First-principles data

AgIn₂Sn₂ (#107), -2.25% biaxial strain in the (001) plane | PW91 | DOS near E_F (about ±0.2 eV): 0.456 states/eV per atom
2H-WSe2 (P63/mmc), +1.5% biaxial strain in the (0001) plane | PET-OMAD-S+D3(BJ) (machine-learned potential) | E_strained − E_unstrained: 6.691 meV atom⁻¹ | average in-plane normal stress (+ tensile, − compressive): 3.696 GPa
CuAlCr₄S₈ (#216), at 8 GPa | PET-OMat-S (machine-learned potential) | cell volume per atom: 16 Å³ per atom
TlVO₃ (#160), on the lattice of TlNiO3 | GGA-PBE | mean nearest-neighbour (NN) spacing: 2.065 Å | average nearest-neighbor distance at the 6-coordinate V site: 1.910 Å
Cd₂ZnS₂Se (#156), +1.5% biaxial strain in the (0001) plane | LDA | average electron effective mass: 0.09 m_e
tetragonal SnO, -1.5% biaxial strain in the (001) plane | PBE+D3(BJ) (remark: without LO-TO splitting) | maximum zone-center phonon frequency (no LO-TO splitting): 476 1/cm
ZrWHfC₃ (#156) | PET-OMAD-S (machine-learned potential) | cell volume per atom: 12 Å³ per atom
CsH₂SbO₄ (#4), -0.75% biaxial strain in the (001) plane | PBE+D3 (remark: doubtful) | hole effective mass (harmonic mean over directions): 8.841 m_e
ordered Mg₀.₇₅Cd₀.₂₅O (#221) | GGA-PBE | ρ_calc: 4.725 g cm⁻³ | mean nearest-neighbour (NN) spacing: 2.221 Å | lattice parameter along the a axis: 4.442 Å | average nearest-neighbor distance at the 6-coordinate Cd site: 2.221 Å
Mo₃Ru₆Co (#156) | PET-OMat-S (machine-learned potential) | cell volume per atom: 14 Å³ per atom
delta-AuSn (#194), +4.5% shear strain between [0001] and [11-20] | PET-OMat-S (machine-learned potential) (remark: without LO-TO splitting) | maximum zone-center phonon frequency (no LO-TO splitting): 153 1/cm
Mg₂PrNiAu (#129) | GGA-PBE | ΔE_f: -0.3 eV/atom
CoPdNiSi6 (Imm2), +1.6% uniaxial strain along [010] | GGA-PBEsol | cell volume per atom: 14 Å³ per atom
NiVAs₂ (#31), +1.6% uniaxial strain along [100], other dimensions held | GGA-PBEsol | mean nearest-neighbour (NN) spacing: 2.400 Å | minimum first-shell distance around Ni: 2.409 Å | longest Ni–neighbour distance in the first coordination sphere: 2.951 Å
ScAsSe₂Te₂ (#187) | GGA-PBE (remark: doubtful) | DOS near E_F (about ±0.2 eV): 0.683 states/eV per atom
Eu₂Os₁₂As₇ (#174) | PBE+U | lattice parameter along the a axis: 9.825 Å | c-axis length: 4.115 Å
Y₂V₂Rh₃Al₇ (#63) | GGA-PBE | ΔE_f: -0.6 eV/atom
Fe₂CoNi (#99), -0.75% uniaxial strain along [100] | EAM (force field) | E_strained − E_unstrained: 0.253 meV atom⁻¹ | uniaxial stress (+ tensile, − compressive): -1.092 GPa
Mg₆Ho₁₄Rh₃Co (#8) | GGA-PBE | cell volume per atom: 26 Å³ per atom
Sr₂ZrTiO₆ (#225), -2% biaxial strain in the (111) plane | PET-OMat-S+D3(BJ) (machine-learned potential) | cell volume per atom: 13 Å³ per atom
NaCl-type AgF, +2.4% uniaxial strain along [001], other dimensions held | PET-MAD-S 1.6 (machine-learned potential) | wavenumber of the lowest-lying optical phonon at the Brillouin zone centre (negative if imaginary): 164.7 1/cm
Au2Ag7Sn3 (Amm2) | r²SCAN (remark: doubtful) | DOS near E_F (about ±0.4 eV): 0.274 states/eV per atom
CdZnSn2O6 (R3), +2.25% uniaxial strain along [0001] | PBE+D3(BJ) | average electron effective mass: 0.18 m_e
MnFeNi₂ (#47) | WC (remark: not the ground state) | DOS near E_F (about ±0.2 eV): 1.242 states/eV per atom | average electron speed at the Fermi level: 2.242 10⁵ m/s | spin polarization P close to the Fermi level: 40.08 % | highest spin magnetic moment among all atomic sites: 2.256 Bohr magnetons